DFT results

B3LYP-D4/C-PCM run on the second transition state in the aqueous cleavage of the Si-B bond of Si(OH)3-BH3⁻ (a cluster model of boron-doped silicon) by HF2⁻, 3 further explicit waters, etchant at 1 mol/L, direct path with no adduct; at this point: Si-F forms and Si-B breaks (remark: continuum solvation is poor at so high a charge) finished: Si(central)–B(leaving) bond length = 2.554 Å, imag. freq. (abs. value) = 172 cm^-1, interatomic distance r(Si-F) for the developing bond = 2.457 Å, entering group–reaction centre–leaving group angle = 160 degrees
B3LYP-D4/C-PCM run on second transition state in the aqueous cleavage of the Si-B bond of Si(OH)3-BH3⁻ (a cluster model of boron-doped silicon) by HF, 3 further explicit waters, etchant at 1 mol/L, direct path with no adduct; at this point: Si-F forms and Si-B breaks finished: Si(central)–B(leaving) bond length = 2.606 Å, imag. freq. (abs. value) = 167 cm^-1, interatomic distance r(Si-F) for the developing bond = 2.456 Å, entering group–reaction centre–leaving group angle = 174 degrees